DFT results

## a-Si₃N₄ with an areal density of 4.3 per nm² for NH₂ and 4.3 per nm² for NH, reaction [C2H4S2]H* + HfCl4 → [C2H4S2]HfCl3* + HCl at a full inhibitor layer of 1,2-ethanedithiol (bound by ethanedithiol + NH2* → C2H5S2* + NH3; 3.4 per nm²), 1.16 nm² cell
r²SCAN+rVV10 results
remark: not checked against measurements; its edge-sharing tetrahedra may be unusually reactive; one patch of a glass that a learned potential made; the reference layer relaxed to a lower form; the slab has a lower form
E_TS − E(separated reactants): -0.12 eV
E_a from the adsorbed state: 1.13 eV
ΔE_rxn (separated reactants → adsorbed products): -0.15 eV
ΔE_rxn (separated reactants → separated products): 0.06 eV

## a-Al₂O₃ slab with 7.2 surface OH per nm², reaction O-[C3H9Si]* + AlMe3 → O-AlMe2* + [C3H9Si]Me (AlMe3 = trimethylaluminium) at a full inhibitor layer of (dimethylamino)trimethylsilane (bound by SiMe3(NMe2) + H* → SiC3H9* + C2H7N; 2.7 per nm²), less one molecule per cell,, 1.11 nm² cell
HSE06-D3(BJ)//r²SCAN+rVV10 results
remark: not checked against measurements; from a constrained structure, not a true saddle; one patch of a glass that a learned potential made; the slab has a lower form
E_TS − E(separated reactants): 0.23 eV
E_a from the adsorbed state: 2.06 eV